First-principles data

Formula & System & Functional & Remark & Result \\
\hline
porous methylated silica glass (SiCOH) containing two CH3 groups per three Si (modeled by Si$_{27}$C$_{18}$O$_{45}$H$_{54}$) & reaction Si-CH3 + H2 → Si-H + CH4 of one molecule with one Si-CH3 bond, at the TS, single site selected for low E$_{TS}$, initial d(Si–C) = 1.84 Å, attacked Si bonded to 3 O + 1 C, leaving C to 3 H + 1 Si at θ = 110°, 111°, 111° from this bond & r2SCAN+rVV10 & the glass is a bond-switching model; other bonds change too & Bader charge on the attacked Si atom 3.19 e; q$_{Bader}$(leaving C) -0.52 e; Bader charge on the attacking H atom of the molecule -0.52 e; net atomic charge of the transferred H from Bader analysis 0.10 e \\
amorphous Si2N2O & reaction Si-O + HCl → Si-Cl + H-O of one molecule with one Si-O bond, at one 1.63 Å bond picked for a low transition state and for a low product, with the attacked Si bonded to 3 O and 1 N, and the leaving O to 2 Si at an angle of 120° to the bond, at the transition state & r2SCAN+rVV10 & a learned potential made the glass; the attacked bond doesn't fully break & Bader charge on the attacked Si atom 3.17 e; q$_{Bader}$(leaving O) -1.57 e; net atomic charge of the molecule's Cl from Bader analysis -0.65 e; net atomic charge of the transferred H from Bader analysis 0.61 e \\
amorphous hydrogenated silicon carbonitride (a-SiCN:H) containing 39 at.% hydrogen (Si$_{36}$N$_{22}$C$_{28}$H$_{54}$ model) & reaction Si-C + H2S → Si-SH + H-C of one molecule with one Si-C bond, transition state for one representative 1.84 Å Si–C bond, attacked Si coordinated by 2 N and 2 C, leaving C by 2 H and 2 Si at 106°, 113° and 114° to that bond & r2SCAN+rVV10 & the glass is a bond-switching model & Bader charge on the attacked Si atom 2.87 e; q$_{Bader}$(leaving C) -1.21 e; net atomic charge of the molecule's S from Bader analysis -0.50 e; net atomic charge of the transferred H from Bader analysis 0.10 e \\
organosilicate glass (SiCOH) with 25% of the bridging O atoms replaced by CH$_{2}$ (Si$_{32}$C$_{16}$O$_{48}$H$_{32}$ supercell) & reaction Si-C + HF → Si-F + H-C of one molecule with one Si-C bond, transition state for one representative 1.86 Å Si–C bond, attacked Si coordinated by 2 O and 2 C, leaving C by 2 H and 2 Si at 108°, 110° and 118° to that bond & r2SCAN+rVV10 & the glass is a bond-switching model & Bader charge on the attacked Si atom 3.05 e; q$_{Bader}$(leaving C) -1.29 e; net atomic charge of the molecule's F from Bader analysis -0.80 e; net atomic charge of the transferred H from Bader analysis 0.41 e \\
a-SiOCN containing 11 at.% H (Si$_{40}$O$_{40}$N$_{18}$C$_{10}$H$_{14}$ cell) & reaction Si-N + H2O → Si-OH + H-N of one molecule with one Si-N bond, at one 1.68 Å bond picked for a low transition state, with the attacked Si bonded to 3 O and 1 N, and the leaving N to 1 H and 2 Si at angles of 118° and 125° to the bond, before the molecule comes & r2SCAN+rVV10 & the glass is a bond-switching model & Bader charge on the attacked Si atom 3.22 e; q$_{Bader}$(leaving N) -1.98 e \\
organosilicate glass (SiCOH) with one methyl group to each Si (modelled as Si22C22O33H66) & reaction Si-CH3 + NH3 → Si-NH2 + CH4 of one molecule with one Si-CH3 bond, at one 1.84 Å bond picked for a low product, with the attacked Si bonded to 3 O and 1 C, and the leaving C to 3 H and 1 Si at angles of 110°, 112° and 112° to the bond, at the transition state & r2SCAN+rVV10 & the glass is a bond-switching model & Bader charge on the attacked Si atom 3.19 e; q$_{Bader}$(leaving C) -0.54 e; net atomic charge of the molecule's N from Bader analysis -1.54 e; net atomic charge of the transferred H from Bader analysis 0.45 e \\
amorphous organosilicate dielectric (SiCOH) averaging 0.33 methyl groups per silicon atom (simulated as Si$_{30}$C$_{10}$O$_{55}$H$_{30}$) & reaction Si-CH3 + H2 → Si-H + CH4 of one molecule with one Si-CH3 bond, one reaction site chosen for a low transition state (1.84 Å bond, attacked Si with 3 O and 1 C nearest neighbors, leaving C with 3 H and 1 Si at 109°, 110° and 115° to the bond), evaluated in the pre-reaction complex & r2SCAN+rVV10 & the glass is a bond-switching model & Bader charge on the attacked Si atom 3.15 e; q$_{Bader}$(leaving C) -0.79 e; Bader charge on the attacking H atom of the molecule -0.01 e; net atomic charge of the transferred H from Bader analysis 0.01 e \\
amorphous SiO$_{2}$ with one OH group per six Si atoms (Si$_{36}$O$_{75}$H$_{6}$ model) & reaction Si-OH + HF → Si-F + H2O of one molecule with one Si-OH bond, at one 1.62 Å bond picked for a low transition state, with the attacked Si bonded to 4 O, and the leaving O to 1 H and 1 Si at an angle of 118° to the bond, before the molecule comes & r2SCAN+rVV10 & the glass is a bond-switching model & Bader charge on the attacked Si atom 3.25 e; q$_{Bader}$(leaving O) -1.46 e \\
FSG (SiOF) with 7 at.% F (modeled as Si$_{36}$F$_{8}$O$_{68}$) & reaction Si-F + HF → Si-F + HF of one molecule with one Si-F bond, at one 1.58 Å bond picked for a low transition state, with the attacked Si bonded to F at 1.58, O at 1.60, O at 1.61 and O at 1.61 Å, and the leaving F to Si at 1.58 Å, the 2nd of 2 such, before the molecule comes & r2SCAN+rVV10 & the glass is a bond-switching model & Bader charge on the attacked Si atom 3.28 e; q$_{Bader}$(leaving F) -0.85 e \\
a-SiC:H with 42 at.% H (modeled as Si$_{40}$C$_{44}$H$_{60}$) & reaction Si-H + HF → Si-F + H2 of one molecule with one Si-H bond, at one 1.49 Å bond picked for a low transition state, with the attacked Si bonded to H at 1.49, C at 1.86, C at 1.90 and C at 1.92 Å, and the leaving H to 1 Si, with the molecule beside it, before it reacts & r2SCAN+rVV10 & the glass is a bond-switching model & Bader charge on the attacked Si atom 2.73 e; q$_{Bader}$(leaving H) -0.68 e; net atomic charge of the molecule's F from Bader analysis -0.78 e; net atomic charge of the transferred H from Bader analysis 0.72 e \\
amorphous SiO2 & reaction Si-O + HBr → Si-Br + H-O of one molecule with one Si-O bond, at one 1.62 Å bond picked as typical, with the attacked Si bonded to 4 O, and the leaving O to 2 Si at an angle of 128° to the bond, in the product & r2SCAN+rVV10 & a learned potential made the glass & Bader charge on the attacked Si atom 3.13 e; q$_{Bader}$(leaving O) -1.49 e; net atomic charge of the molecule's Br from Bader analysis -0.66 e; net atomic charge of the transferred H from Bader analysis 0.67 e \\
Si$_{40}$O$_{70}$ model of amorphous SiOₓ with x = 1.75 & reaction Si-Si + H2O → Si-OH + H-Si of one molecule with one Si-Si bond, at one 2.32 Å bond picked for a low transition state and as typical, with the attacked Si bonded to 3 O and 1 Si, and the leaving Si to 3 O and 1 Si at angles of 103°, 111° and 119° to the bond, at the transition state & r2SCAN+rVV10 & the glass is a bond-switching model; other bonds change too & Bader charge on the attacked Si atom 3.16 e; q$_{Bader}$(leaving Si) 2.69 e; net atomic charge of the molecule's O from Bader analysis -1.32 e; net atomic charge of the transferred H from Bader analysis -0.27 e \\